{"compound": "adsorbate-free Ru (0001) facet", "system": "Cl atom (bonded to 3 Ru of the surface) of reacted AlMeCl2 (split into CH3AlCl (on Ru) and Cl (on Ru)), coverage 0.99 per nm²", "method": "r2SCAN+rVV10", "remark": "other products may be lower", "shortest Cl–Ru bond length to the surface [Å]": 2.47, "d_max(Cl–Ru_surf) [Å]": 2.49, "height relative to the topmost heavy atom of the surface before adsorption [Å]": 1.9}